First-principles data

formula  space group  method  remark  electron-phonon coupling parameter  electron–phonon transport coupling parameter λtr for current along a  λtr along the b axis  c-axis transport electron–phonon coupling constant  ω_log [meV]
LuCu2  Imma  DFT-r2SCAN  not checked against measurements  0.396  0.425  0.378  0.404  9.68